{"compound": "hexagonal Nb₂CuAl₃(10-10) surface", "space_group": "P6₃/mmc, no. 194", "system": "13.3 Å slab", "method": "r²SCAN", "D(E) averaged from about 0.2 eV below to about 0.2 eV above EF [states/eV per atom]": 0.435}
{"compound": "hexagonal IrGa₂(10-10) surface", "space_group": "P-62m, no. 189", "system": "12.3 Å slab", "method": "HSE", "D(E) averaged from about 0.2 eV below to about 0.2 eV above EF [states/eV per atom]": 0.328}
{"compound": "tetragonal LaCoNiAs₂", "space_group": "I-4m2, no. 119", "method": "HISS", "D(E) averaged from about 0.2 eV below to about 0.2 eV above EF [states/eV per atom]": 0.313, "spin polarization near EF [%]": -25.94, "highest spin moment of any atom [μB]": 1.501}
{"compound": "Sc2InN", "space_group": "Cmcm", "system": "(001) surface, 9.0 Å film", "method": "GGA-PBEsol", "D(E) averaged from about 0.2 eV below to about 0.2 eV above EF [states/eV per atom]": 0.557}
{"compound": "BaPt4Si4", "space_group": "I4/m", "method": "BLYP", "D(E) averaged from about 0.2 eV below to about 0.2 eV above EF [states/eV per atom]": 0.276}
{"compound": "tetragonal CaNi₄Sn₆(100) surface", "space_group": "I-42m, no. 121", "system": "10.1 Å slab", "method": "r²SCAN", "D(E) averaged from about 0.2 eV below to about 0.2 eV above EF [states/eV per atom]": 0.562}
{"compound": "rhombohedral Y₂Pt₆Si", "space_group": "R-3m, no. 166", "method": "AM05", "D(E) averaged from about 0.2 eV below to about 0.2 eV above EF [states/eV per atom]": 0.332}
{"compound": "YSi2", "space_group": "P6/mmm", "system": "(10-11) surface, 15.7 Å film", "method": "MS-PBEl", "D(E) averaged from about 0.2 eV below to about 0.2 eV above EF [states/eV per atom]": 0.516}
{"compound": "trigonal PtNi₃Cu₂Al₄(11-20) surface", "space_group": "P3m1, no. 156", "system": "4.0 Å slab", "method": "r2SCAN+rVV10", "D(E) averaged from about 0.2 eV below to about 0.2 eV above EF [states/eV per atom]": 0.563}
{"compound": "tetragonal TaPd₂Cu(100) surface", "space_group": "I4/mmm, no. 139", "system": "5.8 Å slab", "method": "rev-vdW-DF2", "D(E) averaged from about 0.2 eV below to about 0.2 eV above EF [states/eV per atom]": 1.198}
{"compound": "monoclinic IrNiSe₄", "space_group": "C2/m, no. 12", "system": "2D sheet, 1 ML", "method": "r2SCAN+rVV10", "D(E) averaged from about 0.2 eV below to about 0.2 eV above EF [states/eV per atom]": 0.512}
{"compound": "tetragonal MgPd₈(110) surface", "space_group": "I4/mmm, no. 139", "system": "11.7 Å slab", "method": "HSE", "D(E) averaged from about 0.2 eV below to about 0.2 eV above EF [states/eV per atom]": 0.793}
{"compound": "cubic Co₄CuSe₈(001) surface", "space_group": "F-43m, no. 216", "system": "14.6 Å slab", "method": "r2SCAN+rVV10", "D(E) averaged from about 0.2 eV below to about 0.2 eV above EF [states/eV per atom]": 0.499}
{"compound": "MgLaAgIn", "space_group": "F-43m", "system": "(110) surface, 10.3 Å film", "method": "r²SCAN", "remark": "doubtful", "D(E) averaged from about 0.2 eV below to about 0.2 eV above EF [states/eV per atom]": 0.605}
{"compound": "PtCu₄", "system": "thin (001)-oriented layer, film thickness ~7 Å", "method": "GGA-PBEsol", "D(E) averaged from about 0.2 eV below to about 0.2 eV above EF [states/eV per atom]": 0.354}
{"compound": "Cu5Al", "space_group": "P-62m", "system": "(10-10) surface, 3.8 Å film", "method": "HSE", "D(E) averaged from about 0.2 eV below to about 0.2 eV above EF [states/eV per atom]": 0.262}
{"compound": "Sc2Ag2Al", "space_group": "Cmmm", "system": "(110) surface, 4.2 Å film", "method": "GGA-PBEsol", "D(E) averaged from about 0.2 eV below to about 0.2 eV above EF [states/eV per atom]": 0.925}
{"compound": "Pt₂Pd₂Sn", "system": "thin (100)-oriented layer, thickness ≈ 9 Å, indexed as {100} in the underlying tetragonal cell", "method": "GGA-PBEsol", "D(E) averaged from about 0.2 eV below to about 0.2 eV above EF [states/eV per atom]": 0.722}
{"compound": "HfPo", "space_group": "Fm-3m", "system": "(001) surface, 5.9 Å film", "method": "GGA-PBEsol", "remark": "doubtful", "D(E) averaged from about 0.2 eV below to about 0.2 eV above EF [states/eV per atom]": 1.119}
{"compound": "tetragonal Zr₅Mo(101) surface", "space_group": "P4/mmm, no. 123", "system": "12.7 Å slab", "method": "r²SCAN", "remark": "doubtful: the cells may differ in a second way, such as a distortion that only some of them made, so their differences needn't come from the stated change", "D(E) averaged from about 0.2 eV below to about 0.2 eV above EF [states/eV per atom]": 1.174}
{"compound": "hexagonal Y₃NiGa₃Si₂(10-10) surface", "space_group": "P-62m, no. 189", "system": "11.8 Å slab", "method": "HSE", "D(E) averaged from about 0.2 eV below to about 0.2 eV above EF [states/eV per atom]": 0.222}
{"compound": "orthorhombic TiPtSi₂(100) surface", "space_group": "Pmn2₁, no. 31", "system": "6.0 Å slab", "method": "GGA-PBEsol", "D(E) averaged from about 0.2 eV below to about 0.2 eV above EF [states/eV per atom]": 0.622}
{"compound": "tetragonal LaPd₂GeSb(110) surface", "space_group": "P4/nmm, no. 129", "system": "4.5 Å slab", "method": "HSE12", "D(E) averaged from about 0.2 eV below to about 0.2 eV above EF [states/eV per atom]": 0.441}
{"compound": "rhombohedral Be₆NiZn(11-20) surface", "space_group": "R-3m, no. 166", "system": "3.7 Å slab", "method": "SG4", "D(E) averaged from about 0.2 eV below to about 0.2 eV above EF [states/eV per atom]": 0.356}
{"compound": "rock-salt InSe(001) surface", "space_group": "Fm-3m, no. 225", "system": "14.5 Å slab", "method": "DFT-LDA", "D(E) averaged from about 0.2 eV below to about 0.2 eV above EF [states/eV per atom]": 0.459}
{"compound": "orthorhombic Sc₅Sb₄Se(100) surface", "space_group": "Immm, no. 71", "system": "8.1 Å slab", "method": "GGA-PBEsol", "D(E) averaged from about 0.2 eV below to about 0.2 eV above EF [states/eV per atom]": 0.468}
{"compound": "orthorhombic Ca₂Cu₂Ga(100) surface", "space_group": "Immm, no. 71", "system": "4.2 Å slab", "method": "GGA-PBEsol", "D(E) averaged from about 0.2 eV below to about 0.2 eV above EF [states/eV per atom]": 0.653}
{"compound": "tetragonal Sc₂TaNbGe₂(001) surface", "space_group": "P-4m2, no. 115", "system": "22.1 Å slab", "method": "GGA-PBEsol", "D(E) averaged from about 0.2 eV below to about 0.2 eV above EF [states/eV per atom]": 0.873}
{"compound": "VWSn", "space_group": "I4/mmm", "method": "vdW-DF3-opt1", "D(E) averaged from about 0.2 eV below to about 0.2 eV above EF [states/eV per atom]": 0.971}
{"compound": "monoclinic Zr₂VS₄Te₂", "space_group": "Cm, no. 8", "method": "r²SCAN", "D(E) averaged from about 0.2 eV below to about 0.2 eV above EF [states/eV per atom]": 0.394, "spin polarization near EF [%]": 67.25, "highest spin moment of any atom [μB]": 1.482}
{"compound": "tetragonal LaRhGa(100) surface", "space_group": "P4/nmm, no. 129", "system": "8.6 Å slab", "method": "r²SCAN", "D(E) averaged from about 0.2 eV below to about 0.2 eV above EF [states/eV per atom]": 0.657}
{"compound": "YScAs", "space_group": "P4/nmm", "method": "r2SCAN+SOC", "D(E) averaged from about 0.2 eV below to about 0.2 eV above EF [states/eV per atom]": 0.733}